First-principles data

| Formula | Space group | measured | Method | Heat of formation [eV atom⁻¹] |
|---|---|---|---|---|
| Mn₃Ni₆Ge₄ (manganese nickel germanide) | P6/mmm | - | r²SCAN | -0.12 |
| TiSn₂O₄ (titanium tin oxide) | P2₁/c | - | r²SCAN | -2.18 |
| lead hafnate | Cmcm | - | r2SCAN+rVV10 | -2.73 |
| TlLuTe2 | R-3m | - | r2SCAN+rVV10 | -1.16 |
| Ta₃Te (tantalum telluride) | Pm3̄n | - | GGA-PBE | 0.08 |
| F₄O₄Ti₃ | P4̄m2 | - | r2SCAN+rVV10 | -3.49 |
| EuLuN₂ (europium lutetium nitride) | P4/mmm | - | r²SCAN | -1.51 |
| RbKCr₂Se₂ (rubidium potassium chromium selenide) | P4mm | - | r²SCAN | -0.73 |
| HgAl2O4 | C2/m | - | r²SCAN | -2.48 |
| Ba₂CePaO₆ (barium cerium protactinium oxide) | C2/m | - | r²SCAN | -3.57 |
| europium monoxide | Fm3̄m | formation enthalpy = -592 kJ/mol (298 K) | r2SCAN+rVV10 | -3.12 |
| UVN₂ (uranium vanadium nitride) | Pnma | - | r²SCAN | -1.48 |